1. Rh(111) surface, no adsorbates or surface termination groups, reaction WCl4* → WCl3* + Cl* (further dissociation; following WCl5 → WCl4* + Cl*; the grafted W is bonded to four Rh of the surface), 0.99 nm² simulation cell: r²SCAN+rVV10 (remark: not checked against measurements; r2SCAN+rVV10's magnetism here may be an artefact) ΔE to the best-site product found -0.26 eV
2. reaction CuI* → Cu* + I* on Al-terminated θ-CuAl2(001) precovered with 19.2 H per nm², periodic surface cell of 1.46 square nanometres: rev-vdW-DF2 (remark: this method puts whole depositions too far uphill; the layer rearranges into a higher form than its reference, and a lower one may exist) reaction energy relative to isolated adsorbed species, without coadsorbate interactions 0.02 eV
3. Ir(111) surface, no adsorbates or surface termination groups, reaction OMe* → H2C=O* + H* (ligand's decomposition on a metal; following MeOH → OMe* + H), 1.02 nm² simulation cell: rev-vdW-DF2//r²SCAN+rVV10 (remark: not checked against measurements) ΔE_rxn 0.06 eV, ΔE to the best-site product found -0.24 eV
4. hydroxylated anatase TiO2(001) surface with a terminal OH density of 4.7 nm⁻², reaction O-TiCl3* + O → O-TiOCl2* + Cl (ligand's substitution by a radical; following O-H* + TiCl4 → O-TiCl3* + HCl; the grafted Ti is bonded to one O and one OH of the surface), 1.28 nm² simulation cell: r²SCAN+rVV10 (remark: not checked against measurements) overall reaction energy, from separated reactants to separated products -0.21 eV
5. amorphous SiO2 with one OH group to six Si (modelled as Si36O75H6), reaction Si-O + CH3OH → Si-OCH3 + H-O of one molecule with one Si-O bond, at one 1.64 Å bond picked as typical, with the attacked Si bonded to 4 O, and the leaving O to 2 Si at an angle of 132° to the bond: r²SCAN+rVV10 (remark: this method missed its lab check on reaction energies; the glass is a bond-switching model; includes a lasting rearrangement of the glass) ΔE_rxn (vs. free molecule + empty glass, negative = favourable) 0.64 eV
6. reaction Al(C2H5)3Cl* + RuCl3* → Al(C2H5)2Cl* + Ru(C2H5)Cl3* on the Al/Ru-terminated RuAl(110) surface: r²SCAN+rVV10//rev-vdW-DF2 (remark: this method puts whole depositions too far uphill; a bond is so stretched that an adsorbate may be little more than its pieces; the slab's lower magnetic state isn't used) reaction energy relative to isolated adsorbed species, without coadsorbate interactions -1.86 eV
7. elementary step HCOOH* → CHOH* + O* on Ru(10-15) precovered with 1.8 cyclopentadienyl groups per nm², periodic surface cell of 1.69 square nanometres: optB88-vdW//rev-vdW-DF2 (remark: not checked against measurements) reaction energy relative to isolated adsorbed species, without coadsorbate interactions -0.87 eV
8. otherwise adsorbate-free AlAs(110) surface, reaction Ga(CH3)2* → GaCH3* + CH3* (decomposition of an adsorbed fragment; the group's CH3 moves to a surface Al atom that is three or more bonds from its site, and its Ga atom bonds to a surface As atom that is two bonds from its site) at two bonded surface atoms (Al-CH3 and As-Ga(CH3)2), 1.36 nm² simulation cell: RPBE//r²SCAN+rVV10 (remark: not checked against measurements) ΔE_rxn 0.47 eV, ΔE to the best-site product found -0.03 eV
9. the reaction Al(C2H5)3I* + Cu* → Al(C2H5)2I* + Cu(C2H5)* on Al/Cu-terminated η2-CuAl(001) (axes b < c < a): optB88-vdW//rev-vdW-DF2 (remark: this method puts whole depositions too far uphill) reaction energy relative to isolated adsorbed species, without coadsorbate interactions -0.71 eV
10. β-Si3N4(0001) with NH2 at 6.0 × 10¹⁴ cm⁻² and NH at 6.0 × 10¹⁴ cm⁻², reaction N-SiHCl2* + N → N-SiCl2* + NH (hydrogen abstraction by a radical; following N-H* + SiHCl3 → N-SiHCl2* + HCl; the grafted Si is bonded to one NH of the surface), computational cell spanning 1.50 nm^2: rev-vdW-DF2//r²SCAN+rVV10 (remark: not checked against measurements) energy of the separated products relative to the separated reactants 0.17 eV, reaction energy from isolated reactants to adsorbed products (before desorption) -0.05 eV, desorption energy of the gas-phase product 0.22 eV
11. MoP(PF3)* → Mo(PF3)* + P* on the Mo/N-terminated β-Mo2N(001) surface: r²SCAN+rVV10//rev-vdW-DF2 (remark: this method puts whole depositions too far uphill) reaction energy relative to isolated adsorbed species, without coadsorbate interactions 0.26 eV
12. the reaction Sc(CH3C(O)CHC(CH2)O)* → Sc* + CH3C(O)CHC(CH2)O* on Sc/Si-terminated ScSi(010) (axes c < a < b): rev-vdW-DF2 (remark: this method puts whole depositions too far uphill) reaction energy relative to isolated adsorbed species, without coadsorbate interactions 1.56 eV
13. otherwise adsorbate-free GaAs(110) surface, reaction H* + H* → H2(g) (recombinative desorption) at two bonded surface atoms (Ga-H and P-H), 1.35 nm² simulation cell: rev-vdW-DF2//r²SCAN+rVV10 (remark: not checked against measurements) E_rxn to fully separated products 0.35 eV, reaction energy to the adsorbed products, before desorption 0.30 eV, desorption energy of the gaseous product 0.05 eV
14. GaN(0001) with three quarters of the topmost Ga atoms bearing OH and the remaining quarter bearing H2O, reaction O-H* + Ti(NMe2)4 → O-Ti(NMe2)3* + HNMe2 (first ligand exchange), 1.05 nm² simulation cell: rev-vdW-DF2//r²SCAN+rVV10 (remark: not checked against measurements; other bonds change too; the polar slab has an unscreened field) overall reaction energy, from separated reactants to separated products -2.15 eV, reaction energy from separated reactants to adsorbed products, before desorption -1.19 eV
15. SiHCl3* → SiHCl2* + Cl* step on Si-terminated NbSi2(10-12) at a N(CH3)2 precoverage of 3.9 nm⁻², periodic surface cell of 1.53 square nanometres: RPBE//rev-vdW-DF2 (remark: not checked against measurements; the surface itself rearranges; the layer rearranges into a higher form than its reference, and a lower one may exist) reaction energy relative to isolated adsorbed species, without coadsorbate interactions 1.31 eV
16. Al(N,N'-diisopropylacetamidinate)(C2H5)* → Al(C2H5)* + N,N'-diisopropylacetamidinate* on Al-terminated NiAl(100), iPr-amd: N,N'-diisopropylacetamidinate: rev-vdW-DF2 (remark: this method puts whole depositions too far uphill) reaction energy relative to isolated adsorbed species, without coadsorbate interactions -0.46 eV